Computed values

Calculations on SmScCo4 (space group F-43m) with MACE-MPA-0 (machine-learned potential) yield a bulk modulus K of 118 GPa. Calculations on the (100) surface of HfWO4 (space group P21) (9.8 Å film) with HSE06 hybrid DFT yield an IP of 5.02 eV. Calculations on Ta3MoS8 (space group Cm) with r²SCAN+rVV10 (remark: doubtful: it includes the strain energy of another functional's geometry) yield a formation enthalpy of -1.20 eV/atom. Calculations on the Mg_Ti⁰ defect in Mg2TiGeO6 (space group R3) (cell size N_atoms = 40) with DFT-LDA yield a net μ_spin per cell of 2 μB and a largest local spin magnetic moment μ_spin of 0.227 μB.